Calculated properties

With B2GP-PLYP-D3(BJ)//ωB97X-D3(BJ), we obtain for the gas-phase dissociative electron attachment e⁻ + Si(CH2SiMe3)(OMe)3 → Si(OMe)3⁻ + CH2SiMe3 (remark: not checked against measurements) a thermochemical threshold energy at 0 K of 2.87 eV. Calculations on an O atom (bonded to 2 In and 1 Zn; 3.08 Å from the defect) at an O vacancy holding one H (charge -1; as H on metal; the missing O was bonded to 1 In and 3 Zn; nearest metals Zn at 1.5 Å, Zn at 1.7 Å, Zn at 1.8 Å, Zn at 2.6 Å and Zn at 2.9 Å) in amorphous In-Zn mixed oxide with a molar In-to-Zn ratio of 1:3 with LAK on r²SCAN geometries (remark: such values missed their lab check; a learned potential made the glass; metals trap two of the electrons, and in HSE06 such forms are almost never as stable as charge +1) yield a quadrupole coupling C_Q of ¹⁷O of 4.56 MHz. Calculations on one H2 molecule in non-crystalline HfSiO4 (at the bottleneck of one simulation cell, within a ring of 4 Hf, 2 Si and 6 O, centered 2 Å from the nearest atom of the unperturbed glass, shortest contact H···O 2.10 Å) with r²SCAN on r²SCAN+rVV10 geometries (remark: not checked against measurements; a learned potential made the glass) yield a barrier to permeation (highest point of the easiest path through the glass, relative to the free gas) of 0.53 eV and a barrier to diffusion (highest point of the easiest path through the glass, relative to the lowest site) of 0.65 eV. Calculations on iron grain-boundary diffusion along the CSL Σ5 (210)[001] symmetric tilt boundary in face-centred cubic copper with GGA-PBEsol (remark: the same calculation in r2SCAN missed its lab check) yield a segregation energy from its most stable site in bulk Cu (negative if bound) of -0.03 eV. Calculations on a Ru atom (in O3Ru; bonded to 3 O, and to 2 Si of the surface) of reacted RuO4 (split into O2Ru (on Si) and 2 × O (on Si)) on silicon (100) surface in the 2×1 reconstruction with one hydrogen atom bonded to each dimer atom (adsorbate coverage of 0.85 per nm²) with r²SCAN ΔSCF on r²SCAN+rVV10 geometries (remark: not checked against measurements; other products may be lower; less sure for a transition metal in a compound) yield an initial-state part of the Ru 3d5/2 shift (relative to Ru bonded to 4 O in gaseous RuO4) of -7.88 eV. Calculations on hafnium germanide (HfGe2) [Cmcm] (geometry optimized at the r²SCAN level, axis convention c < a < b) with LAK + Boltzmann transport with a constant mean free path (remark: the same calculation in r2SCAN missed its lab check; so anisotropic that a polycrystal's value can lie far from the mean) yield an ordinary weak-field Hall coefficient at 295 K (negative if electron-like) (field along a) of -26.3 ×10⁻¹⁰ m³/C, an ordinary weak-field Hall coefficient at 295 K (negative if electron-like) (field along b) of -8.30 ×10⁻¹⁰ m³/C, an ordinary weak-field Hall coefficient at 295 K (negative if electron-like) (field along c) of -27.5 ×10⁻¹⁰ m³/C and an ordinary weak-field Hall coefficient at 295 K (negative if electron-like) (averaged over directions) of -20.7 ×10⁻¹⁰ m³/C. Calculations on gaseous PH2(SH) (name: (sulfanyl)phosphine) with CCSD(T)//ωB97X-D3(BJ) (remark: not checked against measurements) yield a vertical ionization energy of 9.94 eV, an adiabatic ionization energy of 9.10 eV, an adiabatic electron affinity of 0.04 eV and an anion vertical detachment energy of 1.35 eV. Calculations on the gas-phase ligand-exchange reaction VCl4 + AlH3 → VHCl3 + AlH2Cl with PBE0-D3(BJ)//ωB97X-D3(BJ) (remark: not checked against measurements) yield a reaction enthalpy at 298 K of -27.8 kJ/mol. Calculations on the dissociation of adsorbed AlHI2 into adsorbed AlI2 and H on the Al/Co-terminated CoAl(110) surface with r²SCAN+rVV10//rev-vdW-DF2 (remark: this method puts whole depositions too far uphill; an adsorbate has partly split; a bond is so stretched that an adsorbate may be little more than its pieces; the slab's lower magnetic state isn't used) yield a reaction energy (each species adsorbed separately) of -0.51 eV. Calculations on a two-atom system of uncharged P and Ga in free space (lowest electronic state found, relative to the separated-atom limit) with scalar-relativistic PBE0 (remark: not checked against measurements) yield an interaction energy (0.5 Å apart) of 911.8 eV, an interaction energy (0.6 Å apart) of 517.1 eV, an interaction energy (0.7 Å apart) of 290.1 eV, an interaction energy (0.8 Å apart) of 169.4 eV, an interaction energy (0.9 Å apart) of 103.9 eV and an interaction energy (1 Å apart) of 66.20 eV. Calculations on a metal with a share of the trapped electrons at an O vacancy holding one H (charge -1; with two electrons trapped on metals) in InGaZnO4 quenched into the amorphous state at 3 K ps⁻¹ with HSE06 ΔSCF on r²SCAN geometries (remark: not checked against measurements; a learned potential made the glass; most sites may ionize in a larger cell; most sites are probably less stable than at charge +1) yield a scatter (1σ) of the core-level Zn 2p binding-energy shift (over 6 sites where that is Zn) of 0.23 eV. With GGA-PBEsol, we obtain for an SnS-type monolayer of SnS in its polar form (doped by two symmetric gates, carriers at 300 K, atoms held fixed) (remark: not checked against measurements; rough if the carriers fill a light pocket) a Fermi level minus the valence band maximum with 10×10¹³ holes per cm² of -249 meV, a Fermi level minus the valence band maximum with 3×10¹³ holes per cm² of -144 meV, a Fermi level minus the valence band maximum with 1×10¹³ holes per cm² of -57 meV, a Fermi level minus the conduction band minimum with 1×10¹³ electrons per cm² of 38 meV and a Fermi level minus the conduction band minimum with 3×10¹³ electrons per cm² of 66 meV. Calculations on the reaction O-H* + Mo(NtBu)2(NMe2)2 → O-Mo(NtBu)(NHtBu)(NMe2)2* (Mo(NtBu)2(NMe2)2 = bis(tert-butylimido)bis(dimethylamido)molybdenum) on methylated a-SiO2 slab modeling SiOCH, bearing 2.8 Si-CH3 groups and 1.4 OH groups per nm² (supercell area of 1.45 nm²) with r²SCAN+rVV10 (remark: one patch of a glass that a learned potential made; the slab may have a lower form) yield a Bader charge of the reacting H atom at the transition state of 0.55 e, a Bader charge of the reacting Mo atom at the transition state of 2.31 e and a Bader charge of the reacting N atom at the transition state of -1.22 e. Calculations on an O atom (bonded to 1 In and 3 Zn at 1.98 to 2.15 Å) in amorphous In-Zn oxide (In:Zn = 1:2) (defect-free, quenched sample 2) with LAK on r²SCAN geometries (remark: such values missed their lab check; a learned potential made the glass) yield a quadrupole coupling C_Q of ¹⁷O of 2.90 MHz. Calculations on a Zn atom (bonded to 5 O at 1.98 to 2.30 Å) in amorphous Ga-Zn oxide (Ga:Zn = 1:2) (defect-free, quenched sample 1) with HSE06 on r²SCAN geometries (remark: such values missed their lab check; a learned potential made the glass; the sign means little, as η is near 1) yield a quadrupole coupling C_Q of ⁶⁷Zn of -15.0 MHz. With DFT-LDA, we obtain for tetragonal (P42/nmc) HfO2 with Al on 12.5% of the cation sites and F on 6.25% of the anion sites (stress-free, one quasi-random Hf28Al4O60F4 cell) (remark: the same calculation in r2SCAN+rVV10 missed its lab check; a more distorted form of the stress-free polar phase is lower; the tetragonal cell is distorted, and is tetragonal only on average) an energy relative to the polar Pca21 phase of -20.9 meV per formula unit. With LAK on r²SCAN geometries, we obtain for F-43m 3C-SiC with 1.56% Sn occupancy of the C site (7.6×10²⁰ cm⁻³) (without spin-orbit coupling, periodic arrangement of neutral dopant atoms, undoped bulk r2SCAN cell dimensions) (remark: not checked against measurements) a dopant scattering potential for electrons (rms matrix element times cell volume, between states 1.44 Å⁻¹ apart and 0.00 eV from the band edge) of 120 eV Å³. Calculations on a Zr atom (in C8H26N4Zr; bonded to 4 N, and to 3 O of the surface) of reacted Zr(NMe2)4 (turned into C8H26N4Zr (with H2 from the slab, on O)) on OH-covered 4H-SiC (0001) face (one OH per topmost silicon atom) (adsorbate coverage of 1.02 per nm²) with HSE06 ΔSCF on r²SCAN+rVV10 geometries (remark: its lab check passed, but had no case like this; an idealized termination; its calibration, in a metal, may not carry over; other products may be lower; less sure for a transition metal in a compound) yield a core-level Zr 3d5/2 binding energy (from the vacuum level of the adsorbate-free surface, calibrated to one measured line) of 186.21 eV. With r²SCAN, we obtain for Cl at the (10-11)[1-210] symmetric tilt grain boundary of hcp Ru (solute coverage of one atom per 0.66 nm²) (remark: this method missed its lab check) a segregation energy from a substitutional site in bulk Ru (negative if bound) (most stable site) of -0.69 eV. Calculations on the dissociation of adsorbed CH3C(CH)NCHCHNC(CH3)CH3 into adsorbed CH3C(CH)NCHCHNC(CH2)CH3 and H on the Al/Ni-terminated NiAl(110) surface with optB88-vdW//rev-vdW-DF2 (remark: not checked against measurements) yield a reaction energy (each species adsorbed separately) of 0.17 eV. With PBE0-D3(BJ)//ωB97X-D3(BJ), we obtain for the gas-phase dissociative ionization e⁻ + GeCl2(NHMe2) → GeCl(NHMe2) + Cl⁺ + 2 e⁻ (remark: not checked against measurements) a thermochemical threshold energy at 0 K of 17.12 eV. With CCSD(T)//ωB97X-D3(BJ), we obtain for electron-impact ion-pair formation from gas-phase SiHFClI giving SiFClI⁺ and H⁻ (remark: not checked against measurements) a thermochemical threshold energy at 0 K of 10.95 eV. With harmonic transition-state theory on r²SCAN+rVV10//rev-vdW-DF2, we obtain for the dissociation of adsorbed CH2CHCH2 into adsorbed CH2CHCH and H on Rh(211) (remark: the same calculation in rev-vdW-DF2 missed its lab check on barriers; the slab's lower magnetic state isn't used) a log10 of the forward rate constant in s⁻¹ (200 °C) of 6.4, a log10 of the forward rate constant in s⁻¹ (300 °C) of 7.4, a log10 of the forward rate constant in s⁻¹ (400 °C) of 8.1 and a log10 of the backward rate constant in s⁻¹ (300 °C, per site at unit coverages) of 8.2. With r²SCAN-D4/SMD//B3LYP-D4, we obtain for the reaction H2O2 + GeH2(OH)(SiH3) → H2O + GeH2(OH)(OSiH3) in aqueous solution (in pure water, 1 M undissociated molecules, continuum solvation only) (remark: checked against only a few measurements) a Gibbs energy of reaction at 25 °C of -442.4 kJ/mol. Calculations on the gas-phase dissociation TiCpBr3 → TiBr3 + Cp with r²SCAN-D4//ωB97X-D3(BJ) (remark: not checked against measurements) yield a bond dissociation energy at 0 K of 3.23 eV. Calculations on the gas-phase dissociative electron attachment e⁻ + SiEtCl → SiCl⁻ + C2H5 with CCSD(T)//ωB97X-D3(BJ) (remark: not checked against measurements) yield a thermochemical threshold energy at 0 K of 1.73 eV. With PBEsol at r²SCAN's lattice, we obtain for the N_{i}-Fe_{Ga} associate in wurtzite GaN (charge -1, Cs symmetry, local vibrational mode: the 2nd highest of 3) (remark: may lie within the host's longitudinal optical band) a harmonic wavenumber of 745 cm-1. With LAK, we obtain for hexagonal BaTiS3 [P6_3/mmc] (DFT-r2SCAN optimised crystal structure) (remark: its Fermi surface is small, so slight doping could change this greatly; it has a gap, or nearly one, in some functional, so may be no metal) a product ρλ of resistivity and mean free path (constant mean free path, along a) of 892 ×10⁻¹⁶ Ω m², a product ρλ of resistivity and mean free path (constant mean free path, along c) of 1070 ×10⁻¹⁶ Ω m² and a product ρλ of resistivity and mean free path (constant mean free path, from the conductivity's mean over directions) of 944 ×10⁻¹⁶ Ω m². Calculations on the reaction MoOCl4* → MoOCl3* + Cl* on Mo(110) precovered with 6.2 O per nm² (1.12 nm² cell) with rev-vdW-DF2 (remark: this method missed its lab check on clean surfaces' barriers; an adsorbed state may be short-lived; it may split as it lands; no saddle, as the path falls straight to the products) yield an energy of the proposed path's top above the adsorbed reactant of 0.13 eV. With rev-vdW-DF2 on r²SCAN+rVV10 geometries, we obtain for one gold atom on free-standing monolayer 1H-WSe2 with oxygen in place of one selenium of the upper face (remark: not checked against measurements) a barrier to pass through the sheet from where it lands (from above) of 4.27 eV and a barrier to pass through the sheet from where it lands (from below) of 4.27 eV. Calculations on interstitial O in amorphous In-Ga-Zn oxide (In:Ga:Zn = 3:1:1) (at a site where it rests at charge 0 as a peroxide ion, with O bonded to Zn at 2.00 Å, In at 2.19 Å, In at 2.21 Å, and O bonded to In at 2.33 Å, In at 2.42 Å, Zn at 2.50 Å, In at 2.55 Å, Fermi level at the conduction band minimum, against ½O2) with DD-PBE0 (remark: a learned potential made the glass; not checked against measurements, and a related check on crystals missed; a single hole may be bound too weakly; one site in one model) yield a formation energy (charge -1) of 0.10 eV. With DD-RSH-CAM, we obtain for As on Te's site in rhombohedral Sb2Te3 [R-3m] (on the 6c site with 3 Sb neighbours at a mean 3.00 Å) (remark: this method missed its lab check) a highest stable charge of 0.00 e and a lowest stable charge of -1 e.